Calculated properties

When Fm-3m Al(111) on P-3m1 MgAl2C2(0001) is calculated with r2SCAN+rVV10 with HSE06 band edges (remark: this method failed a lab check: a barrier's change between two metals on one substrate), the n-type SBH is 1.84 eV and the p-type SBH is 0.689 eV.
When rhodium(111) deposited on tungsten trioxide (010) is calculated with r2SCAN+rVV10, the interface spacing is 1.86 angstrom.
We ran r2SCAN+rVV10 with HSE06 band edges on hexagonal LiPd(0001)/hexagonal potassium antimonide (0001) (remark: this method failed a lab check: a barrier's change between two metals on one substrate) and found that its n-type SBH is 0.563 eV and its p-type SBH is 0.305 eV.
We ran r2SCAN+rVV10 on Im-3m Ta(110) on P-1 Ca2V2O7(001) (remark: this method failed a lab check: work of separation) and found that its work of separation per unit area is 2.33 J/m^2.
We ran r2SCAN+rVV10 on tetragonal barium titanate (110) on a rhombohedral boron(112̄0) substrate and found that its work of separation per unit area is 1.87 J/m^2, its shortest nearest-neighbor distance across the interface is 1.42 angstrom and its interface dipole is -1.06 eV.
When Fd-3m MgAl2O4(111) on Imma NiFe2O4(011) [spinel (111)], fit 3 is calculated with r2SCAN+rVV10, the work of separation per unit area is 2.40 J/m^2, the shortest nearest-neighbor distance across the interface is 1.73 angstrom and the interface dipole is -2.73 eV.
When Pm-3m KTaO3(100) on Pmc21 InGaN2(100) [wurtzite (11-20)] is calculated with r2SCAN+rVV10 with HSE06 band edges, the band offset VBM(KTaO₃) − VBM(InGaN₂) is -2.52 eV and the band offset CBM(KTaO₃) − CBM(InGaN₂) is -0.689 eV.
We ran r2SCAN+rVV10 with HSE06 band edges on the cubic SiGe(110)/silica(100) (P4₁2₁2) heterointerface and found that its band offset VBM(SiGe) − VBM(SiO₂) is 3.84 eV and its band offset CBM(SiGe) − CBM(SiO₂) is -2.71 eV.
When CsCl-type TbZn(111) on a hexagonal zirconium(0001) substrate is calculated with r2SCAN+rVV10, the work of separation per unit area is 2.87 J/m^2, the shortest nearest-neighbor distance across the interface is 2.79 angstrom and the Φ(TbZn) − Φ(Zr) is -0.654 eV.
We ran r2SCAN+rVV10 on α-GaGeTe(0001) on a cubic indium phosphide (111)B substrate and found that its work of separation per unit area is 0.346 J/m^2, its shortest nearest-neighbor distance across the interface is 2.84 angstrom and its interface dipole is -0.660 eV.
When cubic titanium nitride (100) on a tetragonal InGaAs₂(001) [zincblende (100)] substrate is calculated with r2SCAN+rVV10 (remark: this method failed a lab check: work of separation), the work of separation per unit area is 1.05 J/m^2.
When C49 zirconium disilicide (001)/orthorhombic Li₂PdO₂(001) is calculated with r2SCAN+rVV10 with HSE06 band edges (remark: this method failed a lab check: a barrier's change between two metals on one substrate), the n-type SBH is 0.853 eV and the p-type SBH is 2.39 eV.
When hexagonal AuSn(101̄1) on a cubic strontium sulfide (100) substrate is calculated with r2SCAN+rVV10, the shortest nearest-neighbor distance across the interface is 2.51 angstrom and the interface dipole is 1.41 eV.
We ran r2SCAN+rVV10 on chromium(110) deposited on corundum-structured alumina(0001) and found that its interface spacing is 2.06 angstrom.
When the tetragonal silver indium sulfide (101)/monoclinic hafnium triselenide (101̄) heterointerface is calculated with r2SCAN+rVV10 with HSE06 band edges, the band offset VBM(AgInS₂) − VBM(HfSe₃) is -0.882 eV and the band offset CBM(AgInS₂) − CBM(HfSe₃) is -0.255 eV.
We ran r2SCAN+rVV10 on hexagonal molybdenum monocarbide (101̄1) on a tetragonal silver orthosilicate (101) substrate and found that its shortest nearest-neighbor distance across the interface is 2.01 angstrom and its interface dipole is -1.25 eV.